Simulation summary

cubic SbNa3 in Fm-3m, (110) surface, 10.7 Å film by HSE06@PBE → ionization energy 3.56 eV; vs observed: SbNa3 (P63/mmc): ionisation energy 3.1 eV (film, effective photoemission threshold of photocathode)